Computed values

compound, symmetry, theory, elastic modulus C33 [GPa], elastic modulus C44 [GPa], Voigt-Reuss-Hill Poisson ratio ν_VRH, isotropic aggregate VP [km/s], polycrystalline transverse sound velocity [km/s], Debye temperature (elastic) [K]
tetragonal ordered Cd0.2Mg0.8S0.2Se0.8, #119, DFT (PBEsol), 58.67, 22.88, 0.360, 4.437, 2.073, 235.3